Computed values

GeIr₄La₂Si₃ [P-4m2, tetragonal] ((001) biaxial strain, ε = -1.2%) was studied in PET-OMat-S (machine-learned potential), where its strain-induced change in total energy equals 3.902 meV/atom and its avg. in-plane stress (+ = tension) equals -2.904 GPa.
Mn₂Zn₃Zr [P4/mmm, tetragonal] ((001) biaxial strain, ε = -3%) was studied in LDA, where its average DOS within approximately ±0.4 eV of the Fermi level equals 0.731 states/eV per atom and its largest on-site spin moment equals 3.143 μ_B.
Al₃PdY₃Zn₂ [P-62m, hexagonal] was studied in PBEsol, where its cell volume per atom equals 20 Å3/atom.
cubic double perovskite AlNbO₆Sr₂ was studied in PBEsol, where its electron effective mass m* equals 0.85 m0.
TaZn₃ [I4/mmm, tetragonal] was studied in r²SCAN (remark: without LO-TO splitting), where its top zone-centre optical mode equals 216 cm-1.
BaPd₂Sb₂Zr [P-3m1, trigonal] was studied in vdW-DF-cx (remark: doubtful: it includes the strain energy of another functional's geometry), where its enthalpy of formation equals -0.9 eV per atom.
Within DSH, LuOBr [Pmmn] (on the lattice of ScOBr) is found to have a theoretical lowest direct bandgap of 6.824 eV.
Rb4NaInLi2Te4 [I-42m] was studied in PBEsol, where its density equals 3.922 g/cm^3, its nearest-neighbor distance averaged over all atoms equals 3.255 Å, its a-axis length equals 7.198 Å, its length of lattice vector c equals 16.41 Å and its ⟨dNN⟩ (In site, 4-fold coordination) equals 3.176 Å.
Within PBEsol, AgFe₂In₃ [P4/mmm, tetragonal] is found to have an incompressibility of 104 GPa.
Experiment gives unstrained CuO2Y (phase not stated) an optical gap of 3.5 eV. 2H-CuO₂Y [P6₃/mmc, hexagonal] ((10-10) biaxial strain, ε = -1.2%) was studied in DD-RSH-CAM, where its theoretical energy gap equals 4.8 eV.
Within MS-PBEl, AsF₆Na₂Rb [Fm-3m, cubic] is found to have an enthalpy of formation of -2.2 eV per atom.
Within r²SCAN, Cu₃Mn₂ [I4/mmm, tetragonal] (remark: not the ground state) is found to have an average DOS within approximately ±0.2 eV of the Fermi level of 0.381 states/eV per atom, a spin polarization near EF of -19.53 % and a largest on-site spin moment of 3.949 μ_B.
C₂₈H₁₆N₂ [C2/c, monoclinic] was studied in r²SCAN+D3(BJ)-ATM (remark: doubtful), where its electron effective mass m* equals 4.60 m0.
Within LDA, MgHgS2 [C2/c] is found to have an enthalpy of formation of -0.9 eV per atom.
Within AM05, LiCd2GaSe3S [Cm] (Cm order with 50% unlike pairs) (remark: doubtful: it includes the strain energy of another functional's geometry) is found to have a relative energy taking the Cm atomic ordering with 67% unlike-species pairs as zero of 24.95 meV/atom.
Within PET-OMat-S (machine-learned potential), Ir₃Te₄ [R-3m, rhombohedral] ((11-20) biaxial strain, ε = -1.6%) is found to have a cell volume per atom of 23 Å3/atom.